DFT results

Task: estimate the DFT (r2SCAN) result for the (01-12) surface of NaSr3RuO6 (space group R-3c).
Answer: surface energy σ 1.15 J m-2

Task: estimate the DFT (r2SCAN) result for the (103) surface of LiCaH (space group P4/nmm).
Answer: surface energy σ 0.54 J m-2

Q: What does DFT (r2SCAN) give for the (221) surface of LiPtZn3 (space group P213)?
A: The surface energy σ is 1.06 J m-2.

Q: What does DFT (r2SCAN) give for a (10$\bar{1}$1) slab of hexagonal Pt$_2$Si$_3$ (space group No. 194)?
A: The surface energy σ is 1.26 J m-2.

Task: estimate the DFT (r2SCAN) result for the (100) surface of ScHf4NbSi4 (space group Pm).
Answer: surface energy σ 2.14 J m-2

Q: What does r2SCAN+rVV10 give for a (010) slab of orthorhombic BaLaAuS$_3$ (space group No. 63)?
A: The surface energy σ is 0.73 J m-2.

Task: estimate the r2SCAN+D4 result for a (10$\bar{2}$) slab of monoclinic C$_4$S$_2$F$_{12}$ (space group No. 14).
Answer: surface energy σ 0.09 J m-2

Q: What does DFT (r2SCAN) give for a (20$\bar{2}$1) slab of WC-type ZrSe (space group No. 187)?
A: The surface energy σ is 1.53 J m-2.

Task: estimate the r2SCAN+rVV10 result for a (001) slab of monoclinic SiClF$_3$ (space group No. 4).
Answer: surface energy σ 0.10 J m-2

Q: What does DFT (r2SCAN) give for a (310) slab of cubic Ti$_3$ON$_3$ (space group No. 217)?
A: The surface energy σ is 1.39 J m-2.

Q: What does r2SCAN+rVV10 give for a (10$\bar{1}$) slab of monoclinic Bi$_3$SbS$_6$ (space group No. 11)?
A: The surface energy σ is 0.34 J m-2.

Task: estimate the r2SCAN+rVV10 result for the (101) surface of β-BiI (space group C2/m).
Answer: surface energy σ 0.15 J m-2

Task: estimate the DFT (r2SCAN) result for a (21$\bar{3}$0) slab of hexagonal NaBr (space group No. 194).
Answer: surface energy σ 0.16 J m-2
When NaBr (Fm-3m) is measured, the surface energy is 0.178 J/m² ((001) face, extrapolated to 0 K, cleavage or contact angle).

Q: What does DFT (r2SCAN) give for a (001) slab of tetragonal Sc$_2$NbNi$_9$ (space group No. 123)?
A: The surface energy σ is 2.17 J m-2.

Q: What does DFT (r2SCAN) give for the (10-11) surface of SrBe3O4 (space group P-62c)?
A: The surface energy σ is 1.32 J m-2.

Q: What does DFT (r2SCAN) give for a (121) slab of orthorhombic NaPd$_5$Si$_2$ (space group No. 71)?
A: The surface energy σ is 1.24 J m-2.

Task: estimate the r2SCAN+rVV10 result for a (021) slab of monoclinic BaSeF (space group No. 12).
Answer: surface energy σ 0.60 J m-2

Q: What does DFT (r2SCAN) give for a (11$\bar{2}$6) slab of hexagonal TaNb$_2$B$_6$ (space group No. 191)?
A: The surface energy σ is 1.99 J m-2.

Q: What does DFT (r2SCAN) give for a (110) slab of cubic HgFe$_2$O$_4$ (space group No. 227)?
A: The surface energy σ is 1.00 J m-2.

Task: estimate the DFT (r2SCAN) result for the (110) surface of TlAsO2 (space group Pbcm) (remark: perhaps lowered by a distortion).
Answer: surface energy σ 0.18 J m-2

Task: estimate the DFT (r2SCAN) result for a (20$\bar{3}$) slab of monoclinic Gd$_3$Co$_2$Ge$_4$ (space group No. 12).
Answer: surface energy σ 1.14 J m-2

Task: estimate the DFT (r2SCAN) result for the (107) surface of CaCu6As4 (space group I4/mmm).
Answer: surface energy σ 0.57 J m-2

Q: What does DFT (r2SCAN) give for a (102) slab of hexagonal TiFeSi (space group No. 189)?
A: The surface energy σ is 2.24 J m-2.

Q: What does r2SCAN+D4 give for a (111) slab of orthorhombic P$_4$Se$_5$ (space group No. 33)?
A: The surface energy σ is 0.16 J m-2.